We ran DFT-LDA on BaSr3Mg2P4 in Cm (remark: doubtful: it includes the strain energy of another functional's geometry) and found that its mixing enthalpy with respect to Cmc21 Ba2MgP2 and Cmc21 Sr2MgP2 is 15.86 meV per atom.